Be4Al3Si5C7N3 (R3m), temperature: 300 by r2SCAN+rVV10 => lattice thermal conductivity in its best direction at 300 K by the Boltzmann equation in r2SCAN 108.81 W/(m K), mean lattice thermal conductivity with one isotope of each element at 300 K by the Boltzmann equation in r2SCAN 95.92 W/(m K), share of the heat-carrying phonons' scattering that is by four-phonon collisions at 300 K by the Boltzmann equation in r2SCAN 2.4 %, free path beyond which half of the heat is carried at 300 K by the Boltzmann equation in r2SCAN 128.9 nm, lattice thermal conductivity along a at 300 K by the Boltzmann equation in r2SCAN 108.81 W/(m K), lattice thermal conductivity along b at 300 K by the Boltzmann equation in r2SCAN 108.81 W/(m K)
Sm3O4F (R-3m, No. 166), temperature: 300 by DFT-r2SCAN => lattice thermal conductivity in its best direction at 300 K by the Boltzmann equation in r2SCAN 4.12 W/(m K), mean lattice thermal conductivity with one isotope of each element at 300 K by the Boltzmann equation in r2SCAN 3.70 W/(m K), share of the heat-carrying phonons' scattering that is by four-phonon collisions at 300 K by the Boltzmann equation in r2SCAN 14.1 %, free path beyond which half of the heat is carried at 300 K by the Boltzmann equation in r2SCAN 10.3 nm, lattice thermal conductivity along a at 300 K by the Boltzmann equation in r2SCAN 4.12 W/(m K), lattice thermal conductivity along b at 300 K by the Boltzmann equation in r2SCAN 4.12 W/(m K)
Cs3Mo2N5 (R-3c, No. 167), temperature: 300 by DFT-r2SCAN => lattice thermal conductivity in its best direction at 300 K by the Boltzmann equation in r2SCAN 1.23 W/(m K), mean lattice thermal conductivity with one isotope of each element at 300 K by the Boltzmann equation in r2SCAN 0.82 W/(m K), share of the heat-carrying phonons' scattering that is by four-phonon collisions at 300 K by the Boltzmann equation in r2SCAN 20.9 %, free path beyond which half of the heat is carried at 300 K by the Boltzmann equation in r2SCAN 1.8 nm, lattice thermal conductivity along a at 300 K by the Boltzmann equation in r2SCAN 0.62 W/(m K), lattice thermal conductivity along b at 300 K by the Boltzmann equation in r2SCAN 0.62 W/(m K)
RbRaYWO6 (F-43m, No. 216), temperature: 300 by DFT-r2SCAN => lattice thermal conductivity in its best direction at 300 K by the Boltzmann equation in r2SCAN 5.02 W/(m K), mean lattice thermal conductivity with one isotope of each element at 300 K by the Boltzmann equation in r2SCAN 5.04 W/(m K), share of the heat-carrying phonons' scattering that is by four-phonon collisions at 300 K by the Boltzmann equation in r2SCAN 6.5 %, free path beyond which half of the heat is carried at 300 K by the Boltzmann equation in r2SCAN 24.0 nm, lattice thermal conductivity along a at 300 K by the Boltzmann equation in r2SCAN 5.02 W/(m K), lattice thermal conductivity along b at 300 K by the Boltzmann equation in r2SCAN 5.02 W/(m K)
Cs4ZnGa2SnTe8 (Cc, No. 9) by DFT-r2SCAN => lattice thermal conductivity in its best direction at 300 K by the Boltzmann equation in r2SCAN 0.31 W/(m K)
La2Si2As2P3H (P21), temperature: 300 by DFT-r2SCAN => lattice thermal conductivity in its best direction at 300 K by the Boltzmann equation in r2SCAN 7.76 W/(m K), mean lattice thermal conductivity with one isotope of each element at 300 K by the Boltzmann equation in r2SCAN 5.14 W/(m K), share of the heat-carrying phonons' scattering that is by four-phonon collisions at 300 K by the Boltzmann equation in r2SCAN 5.5 %, free path beyond which half of the heat is carried at 300 K by the Boltzmann equation in r2SCAN 41.9 nm, lattice thermal conductivity along a at 300 K by the Boltzmann equation in r2SCAN 5.26 W/(m K), lattice thermal conductivity along b at 300 K by the Boltzmann equation in r2SCAN 7.76 W/(m K)
MgGa2GeN4 (I-42m, No. 121) by DFT-r2SCAN => lattice thermal conductivity in its best direction at 300 K by the Boltzmann equation in r2SCAN 91.73 W/(m K)
CdZnAs4 (F222, No. 22), temperature: 300 by r2SCAN+rVV10 => lattice thermal conductivity in its best direction at 300 K by the Boltzmann equation in r2SCAN 4.85 W/(m K), mean lattice thermal conductivity with one isotope of each element at 300 K by the Boltzmann equation in r2SCAN 3.88 W/(m K), share of the heat-carrying phonons' scattering that is by four-phonon collisions at 300 K by the Boltzmann equation in r2SCAN 8.7 %, free path beyond which half of the heat is carried at 300 K by the Boltzmann equation in r2SCAN 63.2 nm, lattice thermal conductivity along a at 300 K by the Boltzmann equation in r2SCAN 3.54 W/(m K), lattice thermal conductivity along b at 300 K by the Boltzmann equation in r2SCAN 3.16 W/(m K)
BaBe2As2 (I4/mmm, No. 139), temperature: 300 by r2SCAN+rVV10 => lattice thermal conductivity in its best direction at 300 K by the Boltzmann equation in r2SCAN 6.93 W/(m K), mean lattice thermal conductivity with one isotope of each element at 300 K by the Boltzmann equation in r2SCAN 5.96 W/(m K), share of the heat-carrying phonons' scattering that is by four-phonon collisions at 300 K by the Boltzmann equation in r2SCAN 10.8 %, free path beyond which half of the heat is carried at 300 K by the Boltzmann equation in r2SCAN 15.3 nm, lattice thermal conductivity along a at 300 K by the Boltzmann equation in r2SCAN 6.93 W/(m K), lattice thermal conductivity along b at 300 K by the Boltzmann equation in r2SCAN 6.93 W/(m K)
Cd2AuGaTe4 (I-42m, No. 121), temperature: 300 by r2SCAN+rVV10 => lattice thermal conductivity in its best direction at 300 K by the Boltzmann equation in r2SCAN 0.59 W/(m K), mean lattice thermal conductivity with one isotope of each element at 300 K by the Boltzmann equation in r2SCAN 0.59 W/(m K), share of the heat-carrying phonons' scattering that is by four-phonon collisions at 300 K by the Boltzmann equation in r2SCAN 38.2 %, free path beyond which half of the heat is carried at 300 K by the Boltzmann equation in r2SCAN 8.5 nm, lattice thermal conductivity along a at 300 K by the Boltzmann equation in r2SCAN 0.59 W/(m K), lattice thermal conductivity along b at 300 K by the Boltzmann equation in r2SCAN 0.59 W/(m K)
ZnSiAsP (I212121, No. 24) by DFT-r2SCAN => lattice thermal conductivity in its best direction at 300 K by the Boltzmann equation in r2SCAN 20.62 W/(m K)
InGa2N3 (Cc) by r2SCAN+rVV10 => lattice thermal conductivity in its best direction at 300 K by the Boltzmann equation in r2SCAN 67.64 W/(m K), rise in the lattice thermal conductivity in r2SCAN with dispersion forces at 300 K with one isotope of each element 6.6 %
beta-distrontium silicate (P21/c, No. 14), temperature: 300 by DFT-r2SCAN => lattice thermal conductivity in its best direction at 300 K by the Boltzmann equation in r2SCAN 2.30 W/(m K), mean lattice thermal conductivity with one isotope of each element at 300 K by the Boltzmann equation in r2SCAN 1.83 W/(m K), share of the heat-carrying phonons' scattering that is by four-phonon collisions at 300 K by the Boltzmann equation in r2SCAN 11.0 %, free path beyond which half of the heat is carried at 300 K by the Boltzmann equation in r2SCAN 15.0 nm, lattice thermal conductivity along a at 300 K by the Boltzmann equation in r2SCAN 1.63 W/(m K), lattice thermal conductivity along b at 300 K by the Boltzmann equation in r2SCAN 2.30 W/(m K)
wurtzite carborundum, temperature: 300 by r2SCAN+rVV10 => lattice thermal conductivity in its best direction at 300 K by the Boltzmann equation in r2SCAN 515.98 W/(m K), mean lattice thermal conductivity with one isotope of each element at 300 K by the Boltzmann equation in r2SCAN 555.48 W/(m K), share of the heat-carrying phonons' scattering that is by four-phonon collisions at 300 K by the Boltzmann equation in r2SCAN 1.2 %, free path beyond which half of the heat is carried at 300 K by the Boltzmann equation in r2SCAN 987.3 nm, lattice thermal conductivity along a at 300 K by the Boltzmann equation in r2SCAN 515.98 W/(m K), lattice thermal conductivity along b at 300 K by the Boltzmann equation in r2SCAN 515.98 W/(m K) [measured: SiC (6H, P63mc): thermal conductivity = 4.9 W/(cm K) (single crystal, in the basal plane, 300 K, n-type, N impurity 1e17 per cm3, longitudinal heat flow)]
Zr3SnO8 (P-43m, No. 215) by DFT-r2SCAN => lattice thermal conductivity in its best direction at 300 K by the Boltzmann equation in r2SCAN 4.17 W/(m K)
AgAuAs2Te2 (Cc, No. 9), temperature: 300 by r2SCAN+rVV10 => lattice thermal conductivity in its best direction at 300 K by the Boltzmann equation in r2SCAN 2.36 W/(m K), mean lattice thermal conductivity with one isotope of each element at 300 K by the Boltzmann equation in r2SCAN 1.84 W/(m K), share of the heat-carrying phonons' scattering that is by four-phonon collisions at 300 K by the Boltzmann equation in r2SCAN 13.9 %, free path beyond which half of the heat is carried at 300 K by the Boltzmann equation in r2SCAN 39.0 nm, lattice thermal conductivity along a at 300 K by the Boltzmann equation in r2SCAN 2.36 W/(m K), lattice thermal conductivity along b at 300 K by the Boltzmann equation in r2SCAN 1.21 W/(m K)
SrZn2P2 (P-3m1, No. 164), temperature: 300 by DFT-r2SCAN => lattice thermal conductivity in its best direction at 300 K by the Boltzmann equation in r2SCAN 9.23 W/(m K), mean lattice thermal conductivity with one isotope of each element at 300 K by the Boltzmann equation in r2SCAN 8.61 W/(m K), share of the heat-carrying phonons' scattering that is by four-phonon collisions at 300 K by the Boltzmann equation in r2SCAN 10.8 %, free path beyond which half of the heat is carried at 300 K by the Boltzmann equation in r2SCAN 56.5 nm, lattice thermal conductivity along a at 300 K by the Boltzmann equation in r2SCAN 9.23 W/(m K), lattice thermal conductivity along b at 300 K by the Boltzmann equation in r2SCAN 9.23 W/(m K)
CrBS3 (R-3c, No. 167), temperature: 300 by r2SCAN+rVV10 (remark: without scattering by spins) => lattice thermal conductivity in its best direction at 300 K by the Boltzmann equation in r2SCAN 18.23 W/(m K), mean lattice thermal conductivity with one isotope of each element at 300 K by the Boltzmann equation in r2SCAN 17.86 W/(m K), lattice thermal conductivity along a at 300 K by the Boltzmann equation in r2SCAN 16.96 W/(m K), lattice thermal conductivity along b at 300 K by the Boltzmann equation in r2SCAN 16.96 W/(m K), lattice thermal conductivity along c at 300 K by the Boltzmann equation in r2SCAN 18.23 W/(m K)
actinium sesquioxide (Cmcm, No. 63), temperature: 300 by DFT-r2SCAN => lattice thermal conductivity in its best direction at 300 K by the Boltzmann equation in r2SCAN 2.56 W/(m K), mean lattice thermal conductivity with one isotope of each element at 300 K by the Boltzmann equation in r2SCAN 1.99 W/(m K), share of the heat-carrying phonons' scattering that is by four-phonon collisions at 300 K by the Boltzmann equation in r2SCAN 13.8 %, free path beyond which half of the heat is carried at 300 K by the Boltzmann equation in r2SCAN 14.3 nm, lattice thermal conductivity along a at 300 K by the Boltzmann equation in r2SCAN 2.56 W/(m K), lattice thermal conductivity along b at 300 K by the Boltzmann equation in r2SCAN 1.50 W/(m K)
PtSnO4 (Pnma, No. 62), temperature: 300 by DFT-r2SCAN => lattice thermal conductivity in its best direction at 300 K by the Boltzmann equation in r2SCAN 84.35 W/(m K), mean lattice thermal conductivity with one isotope of each element at 300 K by the Boltzmann equation in r2SCAN 40.43 W/(m K), share of the heat-carrying phonons' scattering that is by four-phonon collisions at 300 K by the Boltzmann equation in r2SCAN 4.0 %, free path beyond which half of the heat is carried at 300 K by the Boltzmann equation in r2SCAN 106.2 nm, lattice thermal conductivity along a at 300 K by the Boltzmann equation in r2SCAN 25.67 W/(m K), lattice thermal conductivity along b at 300 K by the Boltzmann equation in r2SCAN 84.35 W/(m K)
ZnGe3Si4As2 (I-4m2), temperature: 300 by DFT-r2SCAN => lattice thermal conductivity in its best direction at 300 K by the Boltzmann equation in r2SCAN 41.02 W/(m K), mean lattice thermal conductivity with one isotope of each element at 300 K by the Boltzmann equation in r2SCAN 38.49 W/(m K), share of the heat-carrying phonons' scattering that is by four-phonon collisions at 300 K by the Boltzmann equation in r2SCAN 11.1 %, free path beyond which half of the heat is carried at 300 K by the Boltzmann equation in r2SCAN 228.6 nm, lattice thermal conductivity along a at 300 K by the Boltzmann equation in r2SCAN 41.02 W/(m K), lattice thermal conductivity along b at 300 K by the Boltzmann equation in r2SCAN 41.02 W/(m K)
ZrSn2O6 (Pnnm, No. 58), temperature: 300 by DFT-r2SCAN => lattice thermal conductivity in its best direction at 300 K by the Boltzmann equation in r2SCAN 37.44 W/(m K), mean lattice thermal conductivity with one isotope of each element at 300 K by the Boltzmann equation in r2SCAN 27.63 W/(m K), share of the heat-carrying phonons' scattering that is by four-phonon collisions at 300 K by the Boltzmann equation in r2SCAN 3.8 %, free path beyond which half of the heat is carried at 300 K by the Boltzmann equation in r2SCAN 69.4 nm, lattice thermal conductivity along a at 300 K by the Boltzmann equation in r2SCAN 19.47 W/(m K), lattice thermal conductivity along b at 300 K by the Boltzmann equation in r2SCAN 23.47 W/(m K)
ThRu4As10P2 (Imm2) by DFT-r2SCAN => lattice thermal conductivity in its best direction at 300 K by the Boltzmann equation in r2SCAN 5.30 W/(m K)
GaAlN2 (R3m, No. 160), temperature: 300, grain: 20 by DFT-r2SCAN => lattice thermal conductivity in its best direction at 300 K by the Boltzmann equation in r2SCAN 169.63 W/(m K), mean lattice thermal conductivity with one isotope of each element at 300 K by the Boltzmann equation in r2SCAN 164.53 W/(m K), share of the heat-carrying phonons' scattering that is by four-phonon collisions at 300 K by the Boltzmann equation in r2SCAN 2.2 %, free path beyond which half of the heat is carried at 300 K by the Boltzmann equation in r2SCAN 245.4 nm, lattice thermal conductivity along a at 300 K by the Boltzmann equation in r2SCAN 169.63 W/(m K), lattice thermal conductivity along b at 300 K by the Boltzmann equation in r2SCAN 169.63 W/(m K)